First-principles data

## amorphous InGaZnO4 of low density (4.75 g/cm³), O atom (bonded to 1 Ga and 3 Zn; 3.79 Å from the defect) at interstitial H (charge +1; as a hydroxyl; nearest metals In at 2.6 Å, In at 2.6 Å, Zn at 2.8 Å, In at 2.8 Å and Zn at 3.0 Å)
HSE06 on r2SCAN geometries results
remark: such values missed their lab check; a learned potential made the glass
¹⁷O quadrupolar coupling constant C_Q: 1.42 MHz